Simulation summary

Crystal	System	Method	Remark	Result
amorphous Si3N4 surface with 4.3 NH2 nm⁻² and 4.3 NH nm⁻²	reaction [C5HF6O2]* + RuO4 → [C5HF6O2]O2RuO2* at a full inhibitor layer of hexafluoroacetylacetone (enol) (bound by Hhfac + NH2* → C5HO2F6* + NH3; 1.7 per nm²), less one molecule per cell,, 1.16 nm² periodic slab, gas held at 10 Pa	transition-state theory on optB88-vdW//r2SCAN+rVV10	not checked against measurements; its edge-sharing tetrahedra may be unusually reactive; one patch of a glass that a learned potential made; the slab has a lower form; with estimated vibrations	Arrhenius activation energy of the reaction from the adsorbed state (250 °C) 0.75 eV; log10 of the rate constant of the reaction from the adsorbed state in s⁻¹ (250 °C) 4.7; log10 of the reverse rate constant in s⁻¹ (250 °C) 2.4; log10 of the forward rate per site in s⁻¹, ignoring the reverse reaction (250 °C) 0.7
model SiOCH: methylated a-SiO2, 2.8 Si-CH3 nm⁻², 1.4 OH nm⁻²	reaction O-H* + SiMe2(nBu)(NMe2) → O-SiMe2(nBu)* + HNMe2 (SiMe2(nBu)(NMe2) = butyl(dimethylamino)dimethylsilane), 1.45 nm² periodic slab, gas held at 10 Pa	transition-state theory on optB88-vdW//r2SCAN+rVV10	r2SCAN+rVV10 missed its lab check on sticking probabilities; one patch of a glass that a learned potential made; the slab may have a lower form	Arrhenius activation energy of the reaction from the adsorbed state (250 °C) 0.60 eV; log10 of the rate constant of the reaction from the adsorbed state in s⁻¹ (250 °C) 5.7; log10 of the reverse rate constant in s⁻¹ (250 °C) -0.2; log10 of the reaction probability per collision (250 °C) -1.7
clean (0001) facet of Ru	reaction Ru(EtCp)2 → C14H17Ru* + H* (by C-H scission; Ru(EtCp)2 = bis(ethylcyclopentadienyl)ruthenium) at a full inhibitor layer of acetic acid (bound by AcOH → C2H3O2* + ½ H2; 7.6 per nm²), less one molecule per cell,, 1.57 nm² periodic slab, gas held at 10 Pa	transition-state theory on r2SCAN+rVV10	not checked against measurements; with estimated vibrations	Arrhenius activation energy of the reaction from the adsorbed state (250 °C) 0.77 eV; log10 of the prefactor of the reaction from the adsorbed state in s⁻¹ (250 °C) 12.8; log10 of the rate constant of the reaction from the adsorbed state in s⁻¹ (250 °C) 5.4; log10 of the reverse rate constant in s⁻¹ (250 °C) 7.1; log10 of the reaction probability per collision (250 °C) -7.6
bare Cu(111)	reaction HfCl4 → HfCl3* + Cl* at a full inhibitor layer of 1-octanethiol (bound by OctSH → C8H17S* + ½ H2; 6.1 per nm²), 1.48 nm² cell, gas at 10 Pa	transition-state theory on optB88-vdW//r2SCAN+rVV10	not checked against measurements; from a constrained structure, not a true saddle; the inhibitors move aside, over an unknown barrier; with estimated vibrations	Arrhenius activation energy of the reaction from the adsorbed state (250 °C) 3.73 eV; log10 of the rate constant of the reaction from the adsorbed state in s⁻¹ (250 °C) -23.2; log10 of the reaction probability per collision (250 °C) -36.4
clean (110) facet of W	reaction HfCp(NMe2)3 → C11H22HfN3* + H* (by C-H scission; HfCp(NMe2)3 = (cyclopentadienyl)tris(dimethylamido)hafnium) at a full inhibitor layer of diethyl sulfide (bound by Et2S → C2H5S* + C2H5*; 2.7 per nm²), less one molecule per cell,, 1.48 nm² periodic slab, gas held at 10 Pa	transition-state theory on r2SCAN+rVV10	not checked against measurements; an unconfirmed saddle; the inhibitors move aside, over an unknown barrier; with estimated vibrations	Arrhenius activation energy of the reaction from the adsorbed state (250 °C) 0.36 eV; log10 of the prefactor of the reaction from the adsorbed state in s⁻¹ (250 °C) 13.1; log10 of the rate constant of the reaction from the adsorbed state in s⁻¹ (250 °C) 9.7; log10 of the reverse rate constant in s⁻¹ (250 °C) 5.7; log10 of the reaction probability per collision (250 °C) -3.0
a-Al2O3 slab with 7.2 surface OH per nm²	reaction O-H* + MoF6 → O-MoF5* + HF at a full inhibitor layer of acetic acid (bound by AcOH + OH* → C2H3O2* + H2O; 5.4 per nm²), less one molecule per cell,, 1.11 nm² periodic slab, gas held at 10 Pa	transition-state theory on optB88-vdW//r2SCAN+rVV10	not checked against measurements; one patch of a glass that a learned potential made; the reference layer relaxed to a lower form; the slab has a lower form; with estimated vibrations	Arrhenius activation energy of the reaction from the adsorbed state (400 °C) 1.70 eV; log10 of the rate constant of the reaction from the adsorbed state in s⁻¹ (400 °C) -2.4; log10 of the reverse rate constant in s⁻¹ (400 °C) 2.5; log10 of the reaction probability per collision (400 °C) -14.0
amorphous HfO2 with 6.7 OH per nm²	reaction [C11H19O2]* + HfCl4 → Cl* + [C11H19O2]HfCl3* at a full inhibitor layer of 2,2,6,6-tetramethyl-3,5-heptanedione (enol) (bound by Hthd + OH* → C11H19O2* + H2O; 1.7 per nm²), 1.19 nm² cell, gas at 10 Pa	transition-state theory on rev-vdW-DF2//r2SCAN+rVV10	not checked against measurements; an unconfirmed saddle; one patch of a glass that a learned potential made; with estimated vibrations	Arrhenius activation energy of the reaction from the adsorbed state (250 °C) 0.49 eV; log10 of the rate constant of the reaction from the adsorbed state in s⁻¹ (250 °C) 6.6; log10 of the forward rate per site in s⁻¹, ignoring the reverse reaction (250 °C) -3.5